Computed values

HISS run on S on N's site with added H near the interface of Al2O3 on GaN(0001), 4.1 Å deep in GaN, interface 1, Ga-face (0001) GaN/Al2O3 (remark: one site in one model; its depth differs with its charge; the same calculation in HSE06 missed its lab check) finished: transition level above valence band of GaN (+2/0) = 3.32 eV
DFT-r2SCAN run on near-interface O_i at the GaN(0001)/Al2SiO5 interface, 1.3 Å from interface 2 into the amorphous Al2SiO5, N-polar (000-1) GaN/Al2SiO5, 2 Al + 1 Si neighbours in charge state +2, 3 Al in charge state -2 (remark: one site in one model; a metastable level in HSE06; the defect moves or rebonds away from this site; its depth differs with its charge; the same calculation in HSE06 missed its lab check) finished: transition level above valence band of GaN (0/-1) = 1.96 eV
TASK run on a Ga vacancy near the interface of pseudomorphic Al0.5Ga0.5N on GaN(0001), 6.2 Å into the GaN from interface 1, the Ga face, (0001), of GaN against Al0.5Ga0.5N, at a site bonded to 4 N (remark: one site in one model; a metastable level in HSE06; the defect moves or rebonds away from this site; the same calculation in HSE06 missed its lab check) finished: transition level above valence band of GaN (+3/+2) = 0.44 eV
TASK run on H interstitial at Si3N4/polar GaN interfaces, Ga-face (0001) GaN/amorphous Si3N4 interface 1, 2.7 Å on the a-Si3N4 side, bonded to 1 N in charge state +2, to 1 Si in charge state -1 (remark: one site in one model; a metastable level in HSE06; the defect moves or rebonds away from this site; the H stays a proton, with its electrons on the stack's own atoms; the same calculation in HSE06 missed its lab check) finished: transition level above valence band of GaN (+1/0) = 2.84 eV
DFT-HSE06 run on S substituted for the threefold-coordinated N of a dangling bond backed by three Ga, near the interface of SiO2 with the polar faces of GaN, 1.1 Å deep in GaN, interface 2, N-face (000-1) GaN/SiO2 (remark: one site in one model; a metastable level; the defect moves or rebonds away from this site; this method missed its lab check) finished: transition level above valence band of GaN (+2/+1) = 1.44 eV
HISS run on V_O near the HfO2/GaN(0001) interface, HfO2/GaN interface #1 (Ga-polar, (0001)), 0.8 Å on the amorphous HfO2 side, bonded to 1Ga+2Hf (remark: one site in one model; one charge is only metastable; the glass itself may hold the carrier; the same calculation in HSE06 missed its lab check) finished: transition level above valence band of GaN (-1/-2) = 4.80 eV